CuPt-ordered Ga2AsSb, (11-20)-oriented surface, 10.4-Å-thick slab | DFT-PBEsol | electron affinity: 4.2 eV
fcc Ir (space group Fm-3m, no. 225), (110)-oriented surface, 4.1-Å-thick slab | r2SCAN+rVV10 (remark: doubtful: it includes the strain energy of another functional's geometry) | surface energy: 3.4 J/m²
In2GaAl2As5 (space group R3m, no. 160), (11-20)-oriented surface, 8.3-Å-thick slab | r2SCAN+rVV10 | calculated band gap: 1.5 eV
Ge2N2O, film, in (110) orientation,, approx. thickness 9 Å, P instead of the outermost N | DFT-PBE | calculated band gap: 0.5 eV
fluorite-type SrCl2 (space group Fm-3m, no. 225), substitutional S impurity at the Cl site, 1 out of 16 | DFT-r2SCAN | net spin moment of the cell: 0.998 μB | largest spin moment on one atom: 0.468 μB
WFe2Al (space group Fm-3m, no. 225), (110)-oriented surface, 6.2-Å-thick slab | EAM (force field) (remark: not the ground state) | surface energy: 1.9 J/m²
2H-SnS2 (space group P-3m1, no. 164), free-standing 2D crystal, 2-layer | revPBE+D3(BJ) | cleavage energy: 0.6 J/m²
AuCu (space group Pmmn), (100) surface, 5.6 Å film | EAM (force field) | surface energy: 1.6 J/m²
InAlPAs (space group R3m, no. 160) | HSE06@PBE | calculated smallest direct gap: 1.972 eV
Ba2ZrTiO6 (space group Cm, no. 8), neutral O monovacancy (next to 2 Zr), 30-atom cell, chemical potentials of the pure elements | DFT-PBEsol | formation energy: 6.6 eV
GaAl3Sb4 (space group R3m, no. 160), (11-20)-oriented surface, 4.4-Å-thick slab | DFT-PBEsol | electron affinity: 3.8 eV
K2AlInTe4 (space group I-42m, no. 121) | DFT-PBEsol | hole mass (harmonic mean over directions): 0.593 m_e | shear modulus (Hill average): 12.28 GPa | Young's modulus (Hill average): 30.57 GPa | highest zone-centre vibration of the computed cell: 296.6 cm⁻¹ | energy of mixing from KInTe2 and KAlTe2 in the I4/mcm structure: 2.679 meV/atom | Poisson's ratio (Hill average): 0.245
VCo4Ni3Si4 (space group Pm, no. 6) | DFT-r2SCAN | density of states within about 0.4 eV of the Fermi level: 0.777 states/eV per atom
Sb6Se4Te5 (space group P1, no. 1) | PBE+D3(BJ) | lattice constant a: 4.161 Å | lattice constant b: 10.09 Å | lattice constant c: 11.00 Å
TiGaSb (space group Fdd2, no. 43) | MACE-MPA-0 (machine-learned potential) | lowest optical phonon at the zone centre (negative if imaginary): 66.72 cm⁻¹
TiCoBi (space group F-43m, no. 216), (110)-oriented surface, 4.2-Å-thick slab | DFT-PBEsol | surface energy: 1.5 J/m²